DFT results

At the HSE level, the (100) surface of Tl2CdGeS4 (I-42m) (7.7 Å film) shows a calculated band gap of 2.05 eV. At the r2SCAN+rVV10 level, Ru substituting for Bi in Bi2Si3O9 (P63/m) (1 in 4) (remark: doubtful: it includes the strain energy of another functional's geometry) shows a substitutional energy of 3.83 eV.